DFT results

P-4m2 Si₃Ge with 7.5×10²⁰ Mn atoms/cm³ occupying 6.25% of the Ge positions, neutral dopants arranged periodically in an ordered alloy, fixed undoped r2SCAN cell, without spin-orbit interaction
functional: TASK on r2SCAN geometries
remark: not checked against measurements; its carriers are neither clearly free nor bound; the valence band edge is ill-defined
band center of the minority-spin Mn d impurity band in the conduction band relative to E_VBM: 1.93 eV
bottom of the minority-spin manganese d level in the conduction band above the valence band edge: 1.20 eV
top of the minority-spin-channel Mn d band inside the conduction band, referenced to the VBM: 3.25 eV
occupied fraction of the Mn d-derived minority-spin level inside the conduction band: 0.0 %
localisation on Mn of the minority-spin Mn d level resonant in the conduction band: 42 %